V<sub>2</sub>O<sub>3</sub>F in Amm2, orthorhombic; r²SCAN+U; mean Bader basin volume (V): 7.4 Å³; mean Bader basin volume (O): 12.1 Å³; mean Bader basin volume (F): 11.6 Å³
Y-Fe-In compound YFeIn<sub>4</sub> in Cmcm, orthorhombic; r2SCAN; mean Bader basin volume (Y): 18.2 Å³; mean Bader basin volume (Fe): 16.9 Å³; mean Bader basin volume (In): 25.2 Å³